First-principles data

Within r2SCAN meta-GGA, Pt3 Rb2 S4 in #69 is found to have a formation energy of -0.86 eV/atom.
Within PET-OMat-S (machine-learned potential), ordered CeCl1.5Br1.5 in #6 is found to have a formation energy of -2.24 eV/atom.
Within r2SCAN meta-GGA, ordered Zr0.8Hf0.2S2 in #71 is found to have a formation energy of -1.51 eV/atom.
Mg1 O7 Zn6 in #12 was studied in MACE-MPA-0 (machine-learned potential), where its formation energy equals -1.63 eV/atom.
Hf1 N3 Zr2 in #139 was studied in DFT (PBE), where its formation energy equals -1.74 eV/atom.
AgAlSSe in R3m was studied in DFT (PBE) (remark: doubtful: it includes the strain energy of another functional's geometry), where its formation energy equals -0.56 eV/atom.
Within DFT (PBE), Ga1 In1 O6 Zn3 in #160 is found to have a formation energy of -1.41 eV/atom.
In5PSb4 in R3m was studied in r2SCAN meta-GGA (remark: doubtful: it includes the strain energy of another functional's geometry), where its formation energy equals -0.23 eV/atom.